DFT results

Within rev-vdW-DF2, the reaction CoCp(CO)2* → CoCp(CO)* + CO* on Co/Si-terminated CoSi2(110) (remark: it probably has a faster way to split) is found to have a d(Co–C) at the transition state for the bond being cleaved of 2.19 Å, a magnitude of the imaginary vibrational wavenumber at the saddle point, slab kept rigid of 128 cm^-1, a transition-state net Bader charge of the adsorbate of -0.89 e and a ZPE correction to E_a,fwd of -0.02 eV.